Computed values

Compound	Method	Remark	Result
amorphous Si89B11 at 2.267 g/cm³	r2SCAN+rVV10	a learned potential made the glass; this method failed its lab check; its conductivities tend to be low	harmonic (Allen-Feldman) thermal conductivity at 100 K 0.453 W m⁻¹ K⁻¹; harmonic (Allen-Feldman) thermal conductivity at 150 K 0.598 W m⁻¹ K⁻¹; harmonic (Allen-Feldman) thermal conductivity at 200 K 0.679 W m⁻¹ K⁻¹; harmonic (Allen-Feldman) thermal conductivity at 250 K 0.726 W m⁻¹ K⁻¹; harmonic (Allen-Feldman) thermal conductivity at 400 K 0.787 W m⁻¹ K⁻¹; harmonic (Allen-Feldman) thermal conductivity at 500 K 0.803 W m⁻¹ K⁻¹
a-(HfO₂)₀.₅₇₁(SiO₂)₀.₂₅₄(Al₂O₃)₀.₀₅₈(MgO)₀.₁₁₆	r2SCAN+rVV10	a learned potential made the glass; this method failed its lab check; its conductivities tend to be low	harmonic (Allen-Feldman) thermal conductivity at 600 K 0.874 W m⁻¹ K⁻¹
a-C₈₉Si₁₁ (3.020 g/cm3)	r2SCAN+rVV10	a learned potential made the glass; this method failed its lab check; its conductivities tend to be low	harmonic (Allen-Feldman) thermal conductivity at 100 K 0.422 W m⁻¹ K⁻¹; harmonic (Allen-Feldman) thermal conductivity at 150 K 0.776 W m⁻¹ K⁻¹; harmonic (Allen-Feldman) thermal conductivity at 200 K 1.12 W m⁻¹ K⁻¹; harmonic (Allen-Feldman) thermal conductivity at 250 K 1.41 W m⁻¹ K⁻¹; harmonic (Allen-Feldman) thermal conductivity at 400 K 2.03 W m⁻¹ K⁻¹; harmonic (Allen-Feldman) thermal conductivity at 500 K 2.27 W m⁻¹ K⁻¹
amorphous Hf51Al34La15 oxide	r2SCAN+rVV10	a learned potential made the glass; this method failed its lab check; its conductivities tend to be low	harmonic (Allen-Feldman) thermal conductivity at 600 K 0.957 W m⁻¹ K⁻¹
a-(SiO₂)₀.₅₈(BaO)₀.₂₆(ZrO₂)₀.₁₆	r2SCAN+rVV10	a learned potential made the glass; this method failed its lab check; its conductivities tend to be low	harmonic (Allen-Feldman) thermal conductivity at 600 K 0.649 W m⁻¹ K⁻¹
a-(SiO₂)₀.₇₄₂(Al₂O₃)₀.₂₀₈(Li₂O)₀.₀₅	r2SCAN+rVV10	a learned potential made the glass; the cells have voids; this method failed its lab check; its conductivities tend to be low	harmonic (Allen-Feldman) thermal conductivity at 100 K 0.475 W m⁻¹ K⁻¹; harmonic (Allen-Feldman) thermal conductivity at 150 K 0.683 W m⁻¹ K⁻¹; harmonic (Allen-Feldman) thermal conductivity at 200 K 0.830 W m⁻¹ K⁻¹; harmonic (Allen-Feldman) thermal conductivity at 250 K 0.937 W m⁻¹ K⁻¹; harmonic (Allen-Feldman) thermal conductivity at 400 K 1.12 W m⁻¹ K⁻¹; harmonic (Allen-Feldman) thermal conductivity at 500 K 1.19 W m⁻¹ K⁻¹
amorphous silicon lanthanum oxynitride (La/(Si+La) = 0.17, N/(N+O) = 0.47)	r2SCAN+rVV10	a learned potential made the glass; this method failed its lab check; its conductivities tend to be low	harmonic (Allen-Feldman) thermal conductivity at 600 K 1.09 W m⁻¹ K⁻¹
a-Al0.56Si0.44O1.72	r2SCAN+rVV10	a learned potential made the glass; this method failed its lab check; its conductivities tend to be low	harmonic (Allen-Feldman) thermal conductivity at 600 K 1.34 W m⁻¹ K⁻¹